Q: What does r2SCAN ΔSCF on r2SCAN+rVV10 geometries give for an N atom (in C9H16HfN2; bonded to 2 C and Hf, and to Hf of the surface; N-C 1.38 to 1.47 Å, N-Hf 2.30 Å, N-surface Hf 2.37 Å) of the adsorbed product of the step O-Hf(C5H5)(NMe2)2* + O → O-Hf(C5H5)(NMe2)(NMeCH2)* + OH (earlier: HfCp(NMe2)3 binds at O-H and loses NMe2 as HNMe2) on HfO2(-111) (monoclinic, hydroxylated, 2.3 terminal OH nm⁻² + 2.3 bridging OH nm⁻²) (adsorbed at an areal density of 0.76/nm²) (remark: not checked against measurements; the product may have lower forms)?
A: The core-level N 1s binding-energy shift relative to N bonded to 2 C and Hf in gaseous HfCp(NMe2)3, a mean over 3 such atoms is 0.67 eV, the initial-state part of the N 1s shift relative to N bonded to 2 C and Hf in gaseous HfCp(NMe2)3, a mean over 3 such atoms is 1.84 eV and the ΔEFS(N 1s) relative to N bonded to 2 C and Hf in gaseous HfCp(NMe2)3, mean over 3 such atoms is -1.17 eV.

Task: estimate the r2SCAN ΔSCF on r2SCAN+rVV10 geometries result for an N atom (in C2H8AlN2; bonded to H, N and Al; accepting 2 H bonds from N, donating an H bond to N) of the adsorbed product of the step N-AlEt2* + N2H4 → N-AlEt(NHNH2)* + C2H6 (earlier: AlEt3 monomer binds at N-H and loses Et as C2H6) on AlN(10-10) surface with every topmost Al capped by one NH2 and every topmost N by one H (adsorbed at an areal density of 1.08/nm²) (remark: not checked against measurements; the product may have lower forms).
Answer: BE(N 1s) − BE(N 1s, N bonded to 2 H and N in N2H4 gas) -3.72 eV, initial-state N 1s binding energy shift with respect to N bound to 2 H and another N in gaseous N2H4 -1.36 eV and final-state contribution to the N 1s core-level shift relative to N bonded to 2 H and N in gas-phase N2H4 -2.36 eV

Task: estimate the PBEsol ΔSCF on HSE06 geometries result for an N atom (bonded to 4 Ga at 1.92 to 1.97 Å; 3.2 Å from the defect's centre; 4.2 Å into the GaN from the interface at the Ga face (0001) of GaN) at an N vacancy (charge -1; 4.2 Å into the GaN from the interface at the Ga face (0001) of GaN) in a stack of pseudomorphic Al0.25Ga0.75N/GaN(0001) (remark: atoms' shifts narrowly missed their lab check; one small model of the interface; the alloy is an ordered stand-in).
Answer: N 1s core-level shift relative to the mean binding energy inside defect-free GaN -0.54 eV, nitrogen 1s chemical shift excluding final-state screening, referred to the average photoemission line inside the GaN without the defect -0.42 eV and N 1s final-state shift vs. the average peak position in the interior of the pristine GaN -0.12 eV

Task: estimate the r2SCAN ΔSCF on HSE06 geometries result for an N atom (bonded to 3 Si at 1.69 to 1.78 Å; 4.3 Å from the defect's centre; 1.7 Å into the amorphous Si2N2O from the interface) at an N vacancy (charge +1; 0.7 Å into the amorphous Si2N2O from the interface) in a stack of (001)Si/Si2N2O structure (remark: atoms' shifts narrowly missed their lab check; one small model of the interface; atoms move off their sites; not converged with the cell's size).
Answer: XPS binding-energy shift of N 1s from the same atom's defect-free value 0.00 eV

Task: estimate the r2SCAN ΔSCF on r2SCAN+rVV10 geometries result for an N atom (in H3N2; bonded to H and N, and to 2 Ag of the surface) of the adsorbed product of the step N2H4 → NHNH2* + H* (N2H4 dissociates at a bond to H) on Ag(111) (clean surface) (adsorbed at an areal density of 0.87/nm²) (remark: not checked against measurements; the product may have lower forms).
Answer: vacuum-referenced N 1s binding-energy shift (work function of the adsorbate-free surface added) vs. gas-phase N2H4 (N bonded to 2 H and N) -3.60 eV, N 1s BE shift due to initial-state effects (reference: N attached to 2 H and one other N in an isolated N2H4 molecule, after addition of the work function of the surface without adsorbate) 0.56 eV and screening contribution to the N 1s binding energy shift with respect to N bound to 2 H and N in gaseous N2H4 (adsorbate-free surface work function added) -4.16 eV

Q: What does PBEsol ΔSCF on r2SCAN geometries give for the H–S complex (H_i–S_N) in BN in F-43m (charge 0, atom: N with 4 B at 1.54 to 1.57 Å, 1.9 Å from the defect) (remark: such values missed their lab check)?
A: The ΔBE(N 1s) vs. defect-free bulk is -0.42 eV.

Q: What does HSE06 ΔSCF on r2SCAN+rVV10 geometries give for an N atom (in C4H12GaN2; bonded to 2 C and Ga) of the adsorbed product of the step O-H* + Ga(NMe2)3 → O-Ga(NMe2)2* + HNMe2 on hydroxylated wurtzite ZnO(0001), with 5.6 bridging OH per nm² (coverage 0.92 per nm²) (remark: not checked against measurements; the slab has an unscreened polarization field; the product may have lower forms)?
A: The core-level N 1s binding-energy shift (relative to N bonded to 2 C and Ga in gaseous Ga(NMe2)3) is -2.84 eV.